Simulation summary

Calculations on the initial uptake of MoCl5 after the inhibitor thiophene (100 Pa; a full layer wherever it stays) on TiN(100) (bare) versus OH-terminated a-SiO2 at 4.1 per nm² (at 10 Pa precursor) with transition-state theory on r2SCAN+rVV10 (no better than guessing on published processes) (remark: this method missed its lab check on sticking probabilities; first steps on ideal surfaces, not a film's selectivity; one patch of a glass that a learned potential made; the slab has a lower form; this approach missed its lab check on selectivity; uptake on SiO2 may be too low; uptake on TiN(100) is rough) yield a decades of uptake selectivity, TiN(100) over SiO2, at 250 °C of 1.0, a decades of uptake selectivity, TiN(100) over SiO2, at 400 °C of 1.8 and a decades of uptake selectivity, TiN(100) over SiO2, at 550 °C of 2.2.